At the B3LYP-D4/C-PCM with no outer waters level, [MoOCl(OH)₃(H₂O)]⁻ dissolved in water (distorted octahedral, doublet) shows an O–H bond length for the most positively charged H of 0.970 Å, an E_ZPE of 175.9 kJ/mol and a Mo coordination number of 6.
At the B3LYP-D4/C-PCM with no outer waters level, [WO(OH)(H₂O)₄]2+ in water (distorted octahedral, doublet) shows an O–H bond length for the most positively charged H of 0.975 Å, an E_ZPE of 303.7 kJ/mol and a W coordination number of 6.